Computed values

Compound  Symmetry  System  Theory  Remark  Result
AgTi2Zr3  P4/mmm, #123  -  r2SCAN meta-GGA  -  volume 20 Å³/atom
As2Ca2Sr  P-3m1, #164  -  mBEEF  -  computed band gap 2.1 eV
BeCdTe4Zn2  P-42m, #111  -  AM05  doubtful: it includes the strain energy of another functional's geometry  energy of formation -0.4 eV/atom
BC3Nb3Ta  Cm, #8  -  SCAN  doubtful: it includes the strain energy of another functional's geometry  energy of mixing from TaNb3B4 and TaNb3C4 in the Cm structure 486.8 meV/atom
Ru5TiSi4  P4/mmm  -  DFT (PBEsol)  -  volume 13 Å³/atom
FGaS  R3m, #160  6 GPa  rVV10  without LO-TO splitting  top optical phonon 601 cm-1
ordered Ba0.5Ca0.5  P63/mmc, #194  fixed BaSr cell  MS-B86bl  -  density of states within about 0.2 eV of the Fermi level 1.589 states/eV per atom; mean Fermi velocity 2.489 10⁵ m/s
TiPd2Cd  P4/mmm  on the lattice of TiPd2In  r2SCAN meta-GGA  -  computed band gap 0.0 eV
Al2CHf4N  P-3m1, #164  -  WC  -  density of states within about 0.2 eV of the Fermi level 0.368 states/eV per atom
AlCu2Ti  P4/nmm, #129  -  DFT (PBEsol)  -  bulk modulus 140 GPa
ordered Hg0.75Zn0.25Se0.25S0.5Te0.25  Cm, #8  -  Stillinger-Weber (force field)  -  transverse speed of sound in a polycrystal 1.742 km/s; elastic Debye temperature 195.2 K
CaGaGePt2  I4mm, #107  -  r2SCAN meta-GGA  -  resistivity times mean free path, ρλ (along c) 17.89 10⁻¹⁶ Ω m²